Relaxed structures from a DFT study of Nb on Si's site at the C core of the basal 90° Shockley partial in SiC (P63mc)

They can include metastable forms and reference structures, such as a clean host or a free molecule. Learned potentials proposed many of the starting structures, and made any amorphous part.

The defect in the dipole's cell (C448NbSi447, charge -2, net moment 1 μB), relaxed in r2SCAN:
896
Lattice="19.5527 -20.1928 -1.5565 17.7566 20.1928 1.5522 0 0 12.3107" pbc="T T T"
C 17.573 -17.966 -0.023
Si 19.367 -17.343 -0.021
C 19.451 -15.448 -0.019
Si 15.938 -14.799 -0.017
Si 21.242 -14.822 -0.019
C 15.97 -12.909 -0.015
C 21.282 -12.917 -0.017
Si 14.206 -12.281 -0.014
Si 19.513 -12.288 -0.016
Si 24.852 -12.303 -0.019
C 14.207 -10.411 -0.013
C 19.521 -10.396 -0.013
C 24.864 -10.389 -0.014
Si 12.432 -9.799 -0.014
Si 17.744 -9.768 -0.012
Si 23.084 -9.752 -0.013
Si 28.433 -9.758 -0.014
C 12.42 -7.934 -0.019
C 17.725 -7.877 -0.009
C 23.077 -7.84 -0.009
C 28.443 -7.826 -0.009
Si 8.886 -7.342 -0.026
Si 14.178 -7.293 -0.011
Si 19.492 -7.241 -0.008
Si 24.859 -7.195 -0.008
Si 30.236 -7.205 -0.018
C 8.895 -5.495 -0.05
C 14.145 -5.425 -0.007
C 19.442 -5.352 -0.005
C 24.831 -5.282 -0.003
C 30.262 -5.287 -0.023
Si 10.662 -4.899 -0.016
Si 5.42 -4.79 -0.025
Si 15.882 -4.753 -0.004
Si 21.204 -4.705 -0.007
Si 32.084 -4.69 -0.016
Si 26.62 -4.616 0.03
C 10.69 -3.086 -0.013
C 5.497 -2.914 -0.027
C 15.791 -2.866 0.002
C 21.091 -2.81 -0.009
C 32.163 -2.784 -0.023
Si 14 -2.26 0.008
Si 3.789 -2.223 -0.016
Si 19.269 -2.198 -0.002
Si 24.642 -2.114 0.012
Si 30.376 -2.108 -0.033
C 13.794 -0.378 0.022
C 3.948 -0.332 -0.017
C 19.06 -0.314 0.002
C 36.002 -0.304 -0.017
C 26.565 -2.682 0.09
Si 11.948 0.191 0.083
Si 27.166 0.537 0.37
Nb 8.969 0.12 1.29
C 8.133 -2.939 1.412
Si 25.076 0.536 1.404
C 20.223 -17.977 1.521
Si 22.036 -17.361 1.521
C 22.114 -15.46 1.521
C 16.803 -15.434 1.52
Si 18.583 -14.809 1.519
Si 23.918 -14.844 1.519
C 13.324 -12.888 1.526
C 18.622 -12.913 1.522
C 23.951 -12.929 1.522
Si 16.857 -12.284 1.523
Si 22.178 -12.292 1.522
C 11.55 -10.418 1.527
C 16.862 -10.403 1.526
C 22.19 -10.389 1.525
C 27.539 -10.399 1.525
Si 9.773 -9.809 1.525
Si 15.086 -9.783 1.528
Si 20.409 -9.761 1.527
Si 25.76 -9.749 1.525
C 9.769 -7.948 1.514
C 15.068 -7.903 1.529
C 20.393 -7.861 1.53
C 25.763 -7.826 1.529
Si 11.539 -7.341 1.526
Si 16.827 -7.26 1.531
Si 22.168 -7.223 1.53
Si 27.55 -7.185 1.534
C 11.53 -5.496 1.528
C 6.28 -5.429 1.51
C 16.78 -5.378 1.535
C 22.122 -5.328 1.532
C 27.558 -5.264 1.546
Si 8.056 -4.821 1.473
Si 13.26 -4.805 1.532
Si 18.53 -4.727 1.534
Si 23.894 -4.673 1.534
Si 29.386 -4.655 1.53
C 2.896 -2.86 1.526
C 13.206 -2.934 1.543
C 18.42 -2.835 1.537
C 23.778 -2.779 1.536
C 29.455 -2.758 1.529
Si 11.434 -2.342 1.529
Si 6.415 -2.244 1.484
Si 16.612 -2.22 1.546
Si 21.94 -2.174 1.534
Si 33.119 -2.174 1.52
C 6.573 -0.408 1.485
C 1.332 -0.313 1.536
C 21.694 -0.292 1.532
C 33.356 -0.282 1.493
Si 3.148 0.304 1.536
Si 19.891 0.327 1.544
Si 35.158 0.335 1.514
Si 29.924 0.393 1.52
C 3.338 2.2 1.534
C 8.84 2.247 1.496
C 19.721 2.22 1.545
Si 10.679 2.717 1.542
Si 5.168 2.806 1.528
Si 21.462 2.865 1.541
Si 31.855 2.891 1.538
C 5.239 4.714 1.532
C 10.673 4.659 1.542
C 16.058 4.707 1.546
C 21.392 4.75 1.546
C 31.918 4.776 1.538
Si 7.049 5.319 1.522
Si 12.45 5.305 1.546
Si 17.827 5.351 1.545
Si 28.422 5.455 1.546
C 7.074 7.245 1.533
C 12.441 7.226 1.544
C 17.794 7.249 1.544
C 23.116 7.283 1.547
C 28.423 7.318 1.541
Si 10.651 7.853 1.542
Si 16.007 7.865 1.544
Si 21.339 7.89 1.545
Si 26.649 7.915 1.548
C 10.657 9.777 1.543
C 16.006 9.763 1.544
C 21.33 9.768 1.542
C 26.643 9.773 1.54
Si 14.228 10.4 1.544
Si 19.559 10.4 1.542
Si 24.869 10.389 1.54
C 14.253 12.309 1.545
C 19.576 12.29 1.54
C 24.87 12.254 1.534
Si 16.043 12.93 1.543
Si 21.354 12.909 1.537
C 16.099 14.824 1.543
C 21.396 14.788 1.535
Si 17.898 15.453 1.541
C 18.005 17.348 1.542
Si 16.258 17.995 1.542
Si 27.662 -2.093 1.605
C 11.206 -0.52 1.557
C 16.392 -0.336 1.563
Si 14.548 0.267 1.588
C 14.365 2.166 1.559
C 30.079 2.286 1.554
C 24.907 2.387 1.551
Si 16.133 2.811 1.551
Si 26.658 2.991 1.6
C 26.661 4.845 1.572
Si 23.142 5.405 1.551
C 28.154 -0.239 1.735
Si 8.889 -7.333 3.047
C 8.896 -5.478 3.03
C 5.535 -2.897 3.045
Si 8.944 -2.403 3.015
Si 24.684 -2.118 3.044
C 8.921 -0.615 3.014
C 24.41 -0.236 3.001
C 30.817 -0.25 3.01
Si 5.841 0.258 3.031
Si 32.561 0.359 3.045
Si 7.898 2.774 3.019
C 17.568 -17.964 3.056
Si 19.362 -17.34 3.056
C 19.447 -15.446 3.058
Si 15.947 -14.785 3.06
Si 21.238 -14.82 3.057
C 15.976 -12.901 3.063
C 21.28 -12.916 3.06
Si 14.208 -12.282 3.066
Si 19.511 -12.288 3.062
Si 24.851 -12.301 3.06
C 14.209 -10.413 3.067
C 19.52 -10.395 3.065
C 24.865 -10.388 3.064
Si 12.434 -9.803 3.066
Si 17.742 -9.769 3.066
Si 23.084 -9.751 3.065
Si 28.433 -9.756 3.066
C 12.425 -7.941 3.065
C 17.723 -7.878 3.07
C 23.077 -7.84 3.068
C 28.443 -7.825 3.074
Si 14.178 -7.293 3.069
Si 19.49 -7.242 3.069
Si 24.86 -7.196 3.068
Si 30.236 -7.204 3.075
C 14.145 -5.423 3.074
C 19.439 -5.353 3.073
C 24.834 -5.285 3.069
C 30.264 -5.287 3.081
Si 10.659 -4.872 3.062
Si 5.436 -4.778 3.051
Si 15.879 -4.751 3.076
Si 21.201 -4.707 3.071
Si 32.09 -4.697 3.07
Si 26.623 -4.618 3.075
C 10.669 -3.028 3.08
C 15.782 -2.862 3.085
C 21.084 -2.815 3.072
C 32.182 -2.802 3.072
C 26.573 -2.686 3.077
Si 13.983 -2.255 3.091
Si 3.815 -2.223 3.058
Si 19.265 -2.199 3.077
Si 30.413 -2.112 3.065
C 13.695 -0.382 3.15
C 3.996 -0.333 3.077
C 19.047 -0.316 3.075
C 35.994 -0.301 3.064
Si 0.501 0.323 3.077
Si 17.239 0.306 3.089
Si 22.552 0.361 3.05
C 11.621 2.092 3.097
C 6.051 2.164 3.059
C 17.062 2.201 3.086
C 22.351 2.248 3.082
C 32.705 2.253 3.07
C 27.522 2.375 3.146
Si 13.417 2.756 3.095
Si 18.814 2.841 3.081
Si 24.066 2.93 3.101
Si 34.482 2.869 3.067
Si 29.273 2.997 3.089
C 7.935 4.691 3.066
C 13.362 4.669 3.086
C 18.735 4.729 3.082
C 24.027 4.801 3.1
C 29.296 4.848 3.08
Si 9.749 5.282 3.076
Si 15.14 5.324 3.085
Si 20.493 5.374 3.083
Si 25.778 5.445 3.106
Si 31.067 5.433 3.077
C 9.756 7.219 3.081
C 15.117 7.234 3.084
C 20.46 7.263 3.082
C 25.767 7.31 3.091
Si 7.976 7.869 3.076
Si 13.328 7.856 3.083
Si 18.679 7.878 3.082
Si 23.992 7.907 3.085
Si 29.309 7.915 3.081
C 13.331 9.768 3.084
C 18.673 9.767 3.081
C 23.984 9.772 3.079
Si 11.552 10.419 3.082
Si 16.898 10.399 3.081
Si 22.215 10.401 3.079
C 11.57 12.346 3.084
C 16.922 12.299 3.081
C 22.227 12.282 3.076
Si 18.705 12.924 3.079
Si 24.004 12.892 3.071
Si 13.369 12.951 3.082
C 18.76 14.812 3.079
C 13.414 14.852 3.081
Si 20.551 15.442 3.075
Si 15.226 15.467 3.081
C 15.328 17.365 3.079
Si 18.919 17.985 3.082
Si 11.739 0.17 3.157
Si 27.873 0.564 3.44
C 8.09 -3.026 4.549
Si 8.415 0.237 4.478
Si 29.967 0.538 4.467
C 20.221 -17.975 4.592
Si 22.031 -17.356 4.593
C 22.111 -15.457 4.595
C 16.8 -15.436 4.598
Si 18.58 -14.809 4.598
Si 23.913 -14.843 4.593
C 13.321 -12.895 4.605
C 18.621 -12.913 4.601
C 23.949 -12.928 4.597
Si 16.856 -12.284 4.603
Si 22.176 -12.291 4.599
C 11.55 -10.418 4.605
C 16.861 -10.402 4.606
C 22.19 -10.389 4.603
C 27.539 -10.399 4.603
Si 9.774 -9.81 4.6
Si 15.086 -9.781 4.606
Si 20.409 -9.76 4.604
Si 25.761 -9.748 4.603
C 9.77 -7.951 4.588
C 15.068 -7.901 4.609
C 20.395 -7.859 4.607
C 25.762 -7.823 4.608
Si 11.538 -7.339 4.6
Si 16.826 -7.259 4.609
Si 22.171 -7.22 4.607
Si 27.546 -7.175 4.613
C 6.268 -5.454 4.59
C 11.528 -5.489 4.604
C 16.779 -5.377 4.614
C 22.129 -5.323 4.609
C 27.536 -5.24 4.624
Si 8.04 -4.87 4.577
Si 13.26 -4.807 4.614
Si 18.529 -4.727 4.613
Si 23.905 -4.666 4.607
Si 29.34 -4.604 4.606
C 2.904 -2.857 4.6
C 13.206 -2.931 4.633
C 18.419 -2.836 4.617
C 23.812 -2.764 4.599
C 29.337 -2.63 4.601
Si 6.419 -2.274 4.587
Si 16.614 -2.219 4.622
Si 21.951 -2.171 4.603
Si 33.129 -2.175 4.601
C 6.62 -0.377 4.635
C 1.361 -0.313 4.619
C 16.408 -0.335 4.63
C 21.694 -0.292 4.58
C 33.356 -0.283 4.599
Si 3.194 0.303 4.629
Si 14.583 0.274 4.641
Si 19.889 0.327 4.603
Si 35.156 0.337 4.605
Si 25.116 0.388 4.599
C 8.778 2.116 4.559
C 3.357 2.197 4.62
C 14.384 2.172 4.629
C 19.715 2.22 4.618
C 24.954 2.285 4.632
C 30.136 2.388 4.617
Si 10.665 2.678 4.616
Si 5.194 2.787 4.615
Si 16.145 2.817 4.624
Si 21.456 2.866 4.618
Si 31.888 2.934 4.611
C 10.649 4.623 4.622
C 5.247 4.702 4.617
C 16.064 4.71 4.623
C 21.389 4.752 4.621
C 26.659 4.832 4.648
C 31.937 4.805 4.614
Si 7.054 5.32 4.609
Si 12.442 5.289 4.622
Si 17.831 5.353 4.621
Si 23.135 5.418 4.627
Si 28.422 5.445 4.629
C 7.073 7.245 4.617
C 12.433 7.216 4.622
C 17.796 7.251 4.621
C 23.112 7.292 4.623
C 28.424 7.311 4.622
Si 10.65 7.856 4.619
Si 16.009 7.867 4.62
Si 21.337 7.894 4.62
Si 26.649 7.914 4.626
C 10.657 9.778 4.621
C 16.007 9.765 4.62
C 21.329 9.771 4.617
C 26.644 9.771 4.617
Si 14.229 10.404 4.62
Si 19.56 10.402 4.618
Si 24.87 10.391 4.616
C 14.253 12.312 4.621
C 19.579 12.293 4.617
C 24.872 12.259 4.609
Si 16.044 12.932 4.619
Si 21.358 12.914 4.614
C 16.099 14.826 4.619
C 21.407 14.796 4.611
Si 17.899 15.455 4.617
C 18.006 17.351 4.619
Si 16.257 17.996 4.619
Si 11.434 -2.386 4.652
Si 27.38 -2.063 4.672
Si 26.664 2.972 4.674
C 26.892 -0.232 4.797
C 11.025 -0.56 4.886
C 9.5 -0.549 5.697
Si 8.989 -2.384 6.033
C 17.569 -17.965 6.129
Si 19.361 -17.34 6.13
C 19.447 -15.446 6.135
Si 15.937 -14.798 6.138
Si 21.237 -14.819 6.133
C 15.97 -12.909 6.14
C 21.279 -12.915 6.137
Si 14.206 -12.281 6.142
Si 19.511 -12.287 6.139
Si 24.85 -12.302 6.135
C 14.207 -10.411 6.144
C 19.521 -10.395 6.142
C 24.865 -10.389 6.141
Si 12.432 -9.8 6.145
Si 17.743 -9.767 6.144
Si 23.084 -9.751 6.142
Si 28.434 -9.756 6.142
C 12.42 -7.933 6.146
C 17.725 -7.876 6.147
C 23.077 -7.84 6.146
C 28.443 -7.825 6.147
Si 8.89 -7.357 6.127
Si 14.176 -7.29 6.149
Si 19.492 -7.241 6.147
Si 24.859 -7.194 6.147
Si 30.236 -7.204 6.138
C 8.901 -5.517 6.11
C 19.442 -5.352 6.149
C 30.262 -5.286 6.132
Si 5.423 -4.799 6.125
Si 21.204 -4.705 6.147
Si 32.083 -4.689 6.139
C 5.506 -2.915 6.117
C 21.092 -2.81 6.145
C 32.162 -2.784 6.131
Si 3.804 -2.23 6.144
Si 30.375 -2.108 6.122
C 24.232 -0.26 6.103
C 36.007 -0.303 6.135
C 30.637 -0.217 6.074
Si 0.499 0.324 6.145
Si 22.487 0.352 6.13
Si 32.492 0.37 6.116
C 32.692 2.255 6.148
Si 7.946 2.74 6.129
Si 34.476 2.866 6.148
C 7.949 4.665 6.147
Si 23.997 12.877 6.148
C 14.142 -5.417 6.157
C 24.831 -5.282 6.152
Si 10.656 -4.898 6.15
Si 15.881 -4.752 6.155
Si 26.62 -4.616 6.185
C 10.668 -3.073 6.175
C 15.788 -2.863 6.165
C 26.565 -2.682 6.245
Si 14 -2.258 6.172
Si 19.27 -2.198 6.152
Si 24.643 -2.114 6.167
C 13.796 -0.372 6.196
C 4.051 -0.338 6.194
C 19.061 -0.313 6.154
Si 5.93 0.25 6.229
Si 11.993 0.216 6.249
Si 17.241 0.308 6.168
C 11.681 2.116 6.161
C 6.088 2.152 6.175
C 17.062 2.202 6.166
C 22.341 2.247 6.152
C 27.51 2.353 6.225
Si 13.454 2.785 6.162
Si 18.816 2.84 6.161
Si 24.06 2.935 6.154
Si 29.264 2.945 6.172
C 13.376 4.686 6.163
C 18.736 4.729 6.161
C 24.024 4.803 6.158
C 29.29 4.816 6.166
Si 9.755 5.284 6.156
Si 15.151 5.333 6.16
Si 20.494 5.374 6.161
Si 25.778 5.442 6.18
Si 31.061 5.421 6.156
C 9.756 7.218 6.158
C 15.121 7.239 6.16
C 20.461 7.263 6.16
C 25.767 7.308 6.167
Si 7.975 7.872 6.155
Si 13.33 7.857 6.158
Si 18.68 7.879 6.159
Si 23.992 7.906 6.162
Si 29.309 7.915 6.159
C 13.333 9.766 6.159
C 18.673 9.767 6.157
C 23.984 9.771 6.155
Si 11.555 10.415 6.16
Si 16.899 10.4 6.158
Si 22.213 10.397 6.156
C 11.576 12.335 6.162
C 16.922 12.299 6.158
C 22.222 12.275 6.153
Si 13.371 12.948 6.162
Si 18.706 12.924 6.156
C 13.42 14.848 6.163
C 18.762 14.813 6.154
Si 20.553 15.442 6.151
Si 15.229 15.466 6.159
C 15.334 17.364 6.159
Si 18.925 17.985 6.157
Si 27.166 0.537 6.525
Si 9.44 0.205 7.439
Si 8.039 -4.876 7.628
C 8.08 -3.034 7.556
C 33.353 -0.282 7.645
Si 25.076 0.536 7.559
C 8.966 2.106 7.61
C 20.214 -17.976 7.668
Si 22.024 -17.354 7.669
C 22.108 -15.456 7.671
C 16.802 -15.435 7.675
Si 18.582 -14.809 7.674
Si 23.911 -14.839 7.668
C 13.325 -12.889 7.681
C 18.622 -12.913 7.677
C 23.947 -12.926 7.673
Si 16.857 -12.285 7.679
Si 22.176 -12.29 7.676
C 11.55 -10.421 7.684
C 16.862 -10.403 7.681
C 22.19 -10.388 7.68
C 27.54 -10.399 7.679
Si 9.774 -9.812 7.682
Si 15.086 -9.782 7.683
Si 20.409 -9.76 7.682
Si 25.76 -9.749 7.68
C 9.771 -7.953 7.673
C 15.07 -7.903 7.684
C 20.394 -7.861 7.685
C 25.763 -7.825 7.685
Si 11.536 -7.333 7.688
Si 16.828 -7.26 7.686
Si 22.168 -7.223 7.685
Si 27.55 -7.185 7.69
C 6.261 -5.455 7.667
C 11.52 -5.478 7.697
C 16.783 -5.377 7.691
C 22.122 -5.328 7.687
C 27.558 -5.264 7.701
Si 13.25 -4.794 7.694
Si 18.533 -4.727 7.689
Si 23.894 -4.673 7.689
Si 29.386 -4.655 7.685
C 2.891 -2.867 7.675
C 13.184 -2.906 7.711
C 18.425 -2.835 7.692
C 23.779 -2.779 7.691
C 29.454 -2.758 7.684
Si 6.383 -2.353 7.67
Si 11.409 -2.317 7.707
Si 16.621 -2.219 7.701
Si 21.941 -2.173 7.689
Si 33.117 -2.174 7.673
C 1.335 -0.314 7.683
C 16.407 -0.334 7.716
C 21.695 -0.291 7.686
Si 3.147 0.307 7.691
Si 14.582 0.28 7.746
Si 19.893 0.328 7.697
Si 35.153 0.336 7.663
Si 29.923 0.393 7.675
C 3.34 2.202 7.688
C 14.379 2.176 7.716
C 19.72 2.221 7.699
C 30.079 2.286 7.709
C 24.906 2.387 7.706
Si 5.174 2.802 7.686
Si 10.75 2.754 7.695
Si 16.145 2.818 7.707
Si 21.462 2.866 7.696
Si 31.854 2.891 7.693
C 5.239 4.709 7.687
C 10.684 4.664 7.699
C 16.063 4.712 7.702
C 21.392 4.75 7.7
C 26.661 4.845 7.728
C 31.918 4.776 7.694
Si 7.05 5.316 7.677
Si 12.463 5.312 7.702
Si 17.831 5.354 7.7
Si 23.142 5.405 7.706
Si 28.423 5.455 7.701
C 7.073 7.242 7.689
C 12.442 7.228 7.7
C 17.796 7.251 7.698
C 23.116 7.283 7.701
C 28.424 7.317 7.697
Si 10.651 7.854 7.698
Si 16.009 7.868 7.699
Si 21.339 7.89 7.698
Si 26.649 7.914 7.703
C 10.658 9.777 7.699
C 16.007 9.765 7.698
C 21.329 9.767 7.695
C 26.644 9.772 7.695
Si 14.229 10.401 7.699
Si 19.559 10.399 7.696
Si 24.868 10.386 7.694
C 14.253 12.309 7.7
C 19.576 12.29 7.695
C 24.869 12.251 7.688
Si 16.044 12.93 7.697
Si 21.354 12.907 7.692
C 16.1 14.824 7.697
C 21.398 14.787 7.689
Si 17.899 15.453 7.694
C 18.007 17.348 7.693
Si 16.26 17.995 7.694
Si 27.661 -2.092 7.76
C 11.197 -0.426 7.794
Si 26.658 2.99 7.756
C 6.739 -0.514 7.864
C 28.153 -0.239 7.89
C 8.246 -0.523 8.623
Si 8.809 -2.342 9.106
C 17.567 -17.966 9.211
Si 19.361 -17.342 9.211
C 19.447 -15.447 9.213
Si 15.948 -14.785 9.216
Si 21.238 -14.82 9.212
C 15.976 -12.902 9.219
C 21.28 -12.916 9.215
Si 14.208 -12.283 9.221
Si 19.511 -12.288 9.217
Si 24.851 -12.303 9.211
C 14.209 -10.413 9.222
C 19.521 -10.396 9.221
C 24.865 -10.389 9.218
Si 12.434 -9.803 9.221
Si 17.743 -9.769 9.222
Si 23.084 -9.752 9.22
Si 28.433 -9.757 9.222
C 12.425 -7.94 9.219
C 17.725 -7.878 9.224
C 23.077 -7.84 9.223
C 28.443 -7.825 9.229
Si 8.887 -7.343 9.206
Si 14.179 -7.292 9.221
Si 19.491 -7.242 9.225
Si 24.86 -7.196 9.224
Si 30.236 -7.205 9.23
C 8.884 -5.492 9.187
C 14.147 -5.42 9.224
C 19.441 -5.354 9.228
C 24.834 -5.286 9.224
C 30.264 -5.287 9.237
Si 5.414 -4.812 9.214
Si 10.623 -4.837 9.215
Si 15.883 -4.751 9.23
Si 21.203 -4.707 9.226
Si 32.09 -4.697 9.225
Si 26.623 -4.618 9.23
C 10.579 -2.952 9.226
C 5.493 -2.937 9.213
C 15.791 -2.861 9.237
C 21.087 -2.815 9.227
C 32.183 -2.802 9.227
C 26.573 -2.686 9.232
Si 13.999 -2.254 9.25
Si 3.785 -2.241 9.216
Si 19.269 -2.199 9.232
Si 24.684 -2.118 9.199
Si 30.413 -2.112 9.221
C 3.955 -0.344 9.23
C 19.053 -0.316 9.23
C 35.983 -0.302 9.211
C 24.41 -0.236 9.156
C 30.816 -0.25 9.165
Si 0.482 0.324 9.22
Si 17.25 0.309 9.246
Si 22.551 0.361 9.205
Si 32.561 0.359 9.199
C 6.051 2.141 9.207
C 17.066 2.203 9.244
C 22.35 2.248 9.238
C 32.705 2.253 9.225
Si 7.932 2.72 9.155
Si 18.817 2.842 9.238
Si 34.481 2.868 9.222
Si 29.273 2.996 9.245
C 7.944 4.652 9.194
C 13.372 4.68 9.244
C 18.736 4.731 9.238
C 29.297 4.847 9.235
Si 9.751 5.277 9.233
Si 15.149 5.331 9.243
Si 20.494 5.374 9.238
Si 31.068 5.432 9.233
C 9.754 7.213 9.236
C 15.12 7.238 9.239
C 20.461 7.263 9.237
C 25.767 7.309 9.246
Si 7.975 7.87 9.229
Si 13.329 7.857 9.241
Si 18.68 7.878 9.237
Si 23.992 7.905 9.24
Si 29.309 7.913 9.237
C 13.331 9.768 9.239
C 18.672 9.766 9.235
C 23.983 9.769 9.234
Si 11.553 10.419 9.238
Si 16.898 10.399 9.237
Si 22.212 10.394 9.234
C 11.57 12.346 9.24
C 16.921 12.298 9.236
C 22.219 12.272 9.231
Si 18.703 12.921 9.234
Si 23.995 12.873 9.226
Si 13.369 12.951 9.237
C 18.757 14.809 9.232
C 13.413 14.852 9.236
Si 20.546 15.434 9.229
Si 15.225 15.467 9.235
C 15.327 17.365 9.231
Si 18.915 17.982 9.232
C 13.741 -0.372 9.301
Si 5.76 0.243 9.258
C 11.661 2.113 9.265
C 27.522 2.375 9.302
Si 13.443 2.775 9.26
Si 24.065 2.93 9.256
C 24.026 4.801 9.256
Si 25.779 5.444 9.261
Si 11.869 0.201 9.368
Si 27.873 0.563 9.596
Si 8.329 0.189 10.439
Si 29.967 0.538 10.623
C 20.219 -17.977 10.748
Si 22.029 -17.357 10.748
C 22.112 -15.458 10.749
Si 23.915 -14.842 10.746
C 9.769 -7.948 10.747
Si 11.535 -7.331 10.748
C 6.254 -5.468 10.749
C 11.522 -5.477 10.74
Si 8.018 -4.873 10.718
C 8.037 -3.033 10.667
C 21.695 -0.292 10.737
C 8.767 2.081 10.7
Si 7.052 5.311 10.746
C 16.801 -15.437 10.755
Si 18.582 -14.811 10.755
C 13.321 -12.895 10.76
C 18.622 -12.914 10.757
C 23.95 -12.927 10.75
Si 16.857 -12.285 10.759
Si 22.178 -12.292 10.754
C 11.549 -10.419 10.759
C 16.862 -10.403 10.761
C 22.19 -10.389 10.758
C 27.538 -10.401 10.757
Si 9.773 -9.809 10.757
Si 15.087 -9.781 10.76
Si 20.41 -9.76 10.76
Si 25.76 -9.749 10.758
C 15.07 -7.902 10.761
C 20.395 -7.859 10.763
C 25.761 -7.824 10.763
Si 16.828 -7.26 10.763
Si 22.171 -7.22 10.763
Si 27.545 -7.176 10.768
C 16.782 -5.378 10.767
C 22.129 -5.323 10.765
C 27.536 -5.24 10.78
Si 13.261 -4.81 10.763
Si 18.531 -4.727 10.767
Si 23.905 -4.666 10.762
Si 29.341 -4.604 10.762
C 2.886 -2.865 10.756
C 13.213 -2.941 10.77
C 18.423 -2.836 10.771
C 23.812 -2.764 10.754
C 29.337 -2.63 10.757
Si 11.447 -2.378 10.78
Si 6.371 -2.292 10.755
Si 16.621 -2.219 10.778
Si 21.952 -2.171 10.76
Si 33.129 -2.175 10.757
Si 27.38 -2.063 10.827
C 6.558 -0.4 10.796
C 1.317 -0.314 10.758
C 16.422 -0.334 10.784
C 33.355 -0.283 10.754
Si 3.123 0.307 10.767
Si 14.604 0.278 10.809
Si 19.89 0.327 10.761
Si 35.154 0.336 10.76
Si 25.116 0.387 10.755
C 3.336 2.201 10.758
C 14.388 2.175 10.793
C 19.716 2.22 10.775
C 24.954 2.285 10.788
C 30.137 2.388 10.773
Si 10.662 2.667 10.781
Si 5.172 2.802 10.756
Si 16.147 2.819 10.785
Si 21.456 2.866 10.774
Si 31.888 2.933 10.767
Si 26.664 2.972 10.829
C 10.644 4.617 10.776
C 5.239 4.709 10.756
C 16.066 4.712 10.78
C 21.389 4.751 10.777
C 26.659 4.831 10.803
C 31.938 4.805 10.77
Si 12.44 5.287 10.781
Si 17.832 5.354 10.778
Si 23.135 5.417 10.782
Si 28.422 5.444 10.784
C 7.073 7.24 10.761
C 12.432 7.214 10.777
C 17.797 7.251 10.776
C 23.112 7.291 10.779
C 28.423 7.31 10.778
Si 10.648 7.853 10.776
Si 16.009 7.867 10.777
Si 21.337 7.892 10.777
Si 26.649 7.913 10.782
C 10.657 9.776 10.776
C 16.007 9.765 10.776
C 21.327 9.767 10.773
C 26.644 9.77 10.774
Si 14.229 10.403 10.777
Si 19.557 10.398 10.774
Si 24.869 10.386 10.772
C 14.252 12.312 10.776
C 19.573 12.287 10.773
C 24.869 12.252 10.766
Si 16.043 12.93 10.775
Si 21.35 12.902 10.77
C 16.097 14.825 10.773
C 21.391 14.78 10.767
Si 17.896 15.452 10.771
C 18 17.349 10.77
Si 16.252 17.995 10.771
C 11.085 -0.557 10.941
C 26.892 -0.232 10.953
C 9.553 -0.675 11.451
Si 9.022 -2.381 12.089
C 30.639 -0.217 12.23
C 24.232 -0.26 12.259
Si 0.492 0.322 12.304
Si 5.788 0.268 12.329
Si 17.239 0.306 12.329
Si 22.487 0.351 12.286
Si 32.494 0.369 12.273
C 11.648 2.104 12.324
C 6.03 2.17 12.296
C 17.062 2.2 12.325
C 22.342 2.247 12.308
C 32.694 2.254 12.304
Si 7.884 2.747 12.277
Si 13.429 2.775 12.324
Si 18.815 2.838 12.318
Si 24.06 2.934 12.31
Si 29.265 2.945 12.327
Si 34.478 2.865 12.305
C 7.934 4.677 12.28
C 13.369 4.68 12.319
C 18.735 4.728 12.317
C 24.024 4.803 12.314
C 29.29 4.816 12.321
Si 9.747 5.278 12.311
Si 15.145 5.329 12.317
Si 20.494 5.373 12.317
Si 25.778 5.442 12.335
Si 31.061 5.421 12.311
C 9.755 7.216 12.313
C 15.12 7.236 12.315
C 20.461 7.263 12.316
C 25.767 7.307 12.323
Si 7.975 7.867 12.306
Si 13.329 7.854 12.315
Si 18.679 7.878 12.316
Si 23.992 7.905 12.318
Si 29.308 7.915 12.314
C 13.333 9.765 12.314
C 18.672 9.765 12.315
C 23.983 9.77 12.313
Si 11.554 10.414 12.315
Si 16.898 10.398 12.315
Si 22.211 10.393 12.312
C 11.576 12.334 12.317
C 16.92 12.297 12.314
C 22.217 12.269 12.309
Si 13.371 12.948 12.317
Si 18.703 12.921 12.312
Si 23.992 12.869 12.306
C 13.419 14.848 12.318
C 18.756 14.81 12.311
Si 20.544 15.436 12.308
Si 15.228 15.466 12.314
C 15.334 17.364 12.314
Si 18.91 17.983 12.311
C 27.511 2.353 12.381
